According to r²SCAN+rVV10, the reaction Si-O + H2 → Si-H + H-O of one molecule with one Si-O bond in amorphous Hf2Si2O5N2 (at one 1.66 Å bond picked as typical, with the attacked Si bonded to 2 O and 2 N, and the leaving O to 1 Si and 2 Hf at angles of 92° and 97° to the bond, with the molecule beside it, before it reacts) (remark: a learned potential made the glass) has a leaving-group distance d(Si–O_lg) at the attacked Si of 1.66 angstrom, a d(Si–H) between the attacked atom and the attacking atom from the molecule of 2.86 angstrom, an attacking hydrogen–transferred hydrogen separation of 0.74 angstrom and a r(leaving O···transferred H) of 2.02 angstrom.
At the r²SCAN+rVV10//rev-vdW-DF2 level, hydrogen loss from adsorbed CHCHNH (CHCHNH* → CHCHN* + H*) on the Ni/Si-terminated NiSi(010) slab with bulk axes b < a < c (remark: not checked against measurements) shows an energy change of the surface reaction, each species adsorbed on its own of 0.18 eV.
At the DD-RSH-CAM level, Si on S's site in Ge4SeS3 (P-1) (an ordered alloy, on the 2i site with 3 Ge neighbours at a mean 2.44 Å) (remark: this charge state isn't settled) shows a shortest Si–S separation, defect charge +4 of 2.39 angstrom, a magnitude of the Si displacement from its lattice site for defect charge +4 of 2.05 angstrom, a shortest Si–S separation, defect charge +2 of 2.24 angstrom, a magnitude of the Si displacement from its lattice site for defect charge +2 of 0.94 angstrom, a shortest Si–Se separation, defect charge +1 of 2.43 angstrom and a magnitude of the Si displacement from its lattice site for defect charge +1 of 0.82 angstrom.
According to DFT (r2SCAN), the point defect Na_In in zinc-blende InP (F-43m, #216) (charge -2, atom: P with 3 In at 2.50 Å and 1 Na at 2.62 Å, 2.6 Å from the defect) has a ground-state Bader charge of P of -0.92 e and a Bader charge difference Δq of P (defective minus pristine crystal) of -0.08 e.
At the hybrid DFT (HSE06) level, an O vacancy near the interface of HfO2 on SiO2 on Si(110) (in amorphous SiO2, 1.9 Å from interface 1 with the upper Si(110) face, site coordinated by 2 Si) (remark: one site in one model) shows a net spin moment, q = 0 of 0.00 μ_B and a closest Si–Si distance across the vacancy at charge 0 of 2.34 angstrom.
At the DFT (r2SCAN) level, a Ga atom (with a share of the trapped electrons; neighbours O at 1.84, 1.88 and 1.91 Å; nearest metal In at 2.86 Å; 1.61 Å from the defect) at an O vacancy with one H 2.7 Å away (charge -1; as H on metal; the missing O was bonded to 3 In; the metals nearest to the vacant site are Ga at 1.6 Å, In at 2.1 Å, In at 2.1 Å, In at 2.2 Å and In at 3.9 Å) in amorphous mixed oxide of indium, gallium and zinc in the atomic proportions 10:1:1 (remark: not checked against measurements; a learned potential made the glass; it may ionize in a larger cell; metals trap two of the electrons, and in HSE06 such forms are almost never as stable as charge +1; without the cell's charged background, about 0.2 eV higher per unit of positive charge; with the core hole its sign may differ) shows a Ga 1s binding energy shift in the initial-state approximation, relative to the Ga mean in the pristine film of 0.26 eV and a Ga 1s BE shift (initial state only, same atom, defective minus pristine) of 0.34 eV.
At the DD-PBE0 on HSE06 geometries level, the Pt_Si-S_Si complex in diamond cubic Si (charge +1, spin 1/2, about C1 symmetry, nucleus: S with 3 Si at 2.33 Å and 1 Pt at 2.45 Å, part of the defect, 2.45 Å from the atom with the most spin) (remark: rough, as it's sensitive to the k-mesh; the isotropic part lacks core polarization) shows a ³³S Fermi contact hyperfine coupling of -2.42 MHz and an anisotropic ³³S hyperfine parameter b (A∥ = a + 2b) of -0.59 MHz.
At the r²SCAN with HSE06 band edges level, the point defect Ru_Zr in zircon-type ZrSiO4 (remark: less sure for a partly filled d or f shell; an unsure finite-size correction; the carriers may be the host's own; a charge may not be stable; the host's gap may be too narrow) shows a (4−/2−) charge transition level above the VBM of 5.78 eV and a (4−/2−) charge transition level below the CBM of 0.67 eV.
According to DFT (r2SCAN), a Zn atom (bonded to 4 O; 3.06 Å from the defect) at an O vacancy holding two H (charge +2; as one H on metal and a hydroxyl; the missing O was bonded to 4 Zn; nearest metals Zn at 1.9 Å, Zn at 1.9 Å, Zn at 2.3 Å, Zn at 2.9 Å and Zn at 3.1 Å) in a-Ga-Zn-O (cation ratio Ga:Zn = 1:5) (remark: not checked against measurements; a learned potential made the glass; without the cell's charged background, about 0.2 eV higher per unit of positive charge; with the core hole its sign may differ) has a Zn 1s binding energy shift in the initial-state approximation, relative to the Zn mean in the pristine film of 0.36 eV and a Zn 1s BE shift (initial state only, same atom, defective minus pristine) of 0.06 eV.
At the r²SCAN + harmonic transition-state theory level, a Si dangling bond (backed by two C and one N) near the interface of nitrided SiO2 on 4H-SiC(11-20) (0.6 Å into the 4H-SiC from interface 1, total charge 0, reaction: Si-H + NH3 → Si-NH2 + H2) (remark: one path at one site in one model; the bonds that change differ from those named; only H's modes are counted, with one too many at the saddle; no tunnelling; not checked against measurements) shows a kH/kD for the forward reaction at 125 °C of 1.1, a kH/kD for the forward reaction at 400 °C of 1.0, a hydrogen-to-deuterium isotope effect on the backward reaction rate at 125 °C of 0.4 and a hydrogen-to-deuterium isotope effect on the backward reaction rate at 400 °C of 0.8.
According to ωB97M-V//ωB97X-D3(BJ), the reactant complex of the gas-phase ligand exchange AlH(CH3)Cl + AlH3 → AlH2Cl + AlH2(CH3) (singlet) (remark: not checked against measurements) has a ΔH(298 K) relative to separated reactants of -127.9 kJ mol⁻¹.
According to r²SCAN+rVV10 on rescaled r²SCAN geometries, the bound S–vacancy pair, with the vacancy on the Al site, in Ru2Al3 (I4/mmm, #139) (symmetry-distinct Al site of lowest energy, 4 S–Ru and 5 S–Al contacts, vacancy creation included, S2 gas and elemental Al as reservoirs) (remark: not checked against measurements) has a heat of solution without zero-point correction of 0.03 eV and a ZPE-corrected solution energy (ZPE from r2SCAN) of 0.07 eV.